Simulation summary

## Cl2H2MgO(001) surface (space group Pnma), 5.6 Å thick film
PBEsol+D3(BJ) results
remark: doubtful: it includes the strain energy of another functional's geometry
E_surf: 0.63 J m⁻²

## Cd2P2Ra(101) surface (space group I4/mmm), 12.2 Å thick film
r²SCAN results
E_surf: 0.64 J m⁻²

## Ni3V(100) surface (space group Pmmn), 4.0 Å thick film
r²SCAN results
E_surf: 2.45 J m⁻²

## LaPbPd(10-10) surface (space group P-62m), 13.4 Å thick film
HSE results
remark: doubtful: it includes the strain energy of another functional's geometry
E_surf: 1.03 J m⁻²

## CsCl-type RuTi(110) surface, 6.5 Å thick film
GGA-PBEsol results
E_surf: 2.84 J m⁻²

## SnS (tin monosulfide) (space group I4/m), (100) surface, 5.5 Å thick film
MS0 results
remark: doubtful: it includes the strain energy of another functional's geometry
E_surf: 0.07 J m⁻²

## HfNiRuSi2(100) surface (space group I-4m2), 5.7 Å thick film
LDA results
remark: doubtful: it includes the strain energy of another functional's geometry
E_surf: 2.63 J m⁻²

## NbSb4V(010) surface (space group Cm), 7.2 Å thick film
MACE-MPA-0 (machine-learned potential) results
E_surf: 0.96 J m⁻²

## Ga4Mn2Sc(101) surface (space group I4/mmm), 7.9 Å thick film
r²SCAN results
E_surf: 1.08 J m⁻²

## baddeleyite-type scandium oxyfluoride(010) surface, 10.2 Å thick film
PET-OMAD-S (machine-learned potential) results
E_surf: 2.01 J m⁻²

## Ag2Al4Cu(010) surface (space group Imm2), 9.6 Å thick film
PET-OMAD-S (machine-learned potential) results
remark: doubtful: the cell's symmetry or starting geometry may have kept it from a lower structure
E_surf: 1.11 J m⁻²

## C6NbSc3Ta2(010) surface (space group C2/m), 14.3 Å thick film
GGA-PBEsol results
E_surf: 3.38 J m⁻²

## Ge3Pu(111) surface (space group Pm-3m), 4.8 Å thick film
SevenNet-0 (machine-learned potential) results
remark: not the ground state
E_surf: 0.60 J m⁻²

## GaRh6Sc5(001) surface (space group Immm), 6.7 Å thick film
r²SCAN results
E_surf: 1.84 J m⁻²

## Al2BaPdPt(110) surface (space group Cmme), 8.9 Å thick film
GGA-PBEsol results
E_surf: 0.95 J m⁻²

## Ga4Ni3Sr3(11-20) surface (space group R3m), 20.5 Å thick film
PET-OMat-S (machine-learned potential) results
E_surf: 0.84 J m⁻²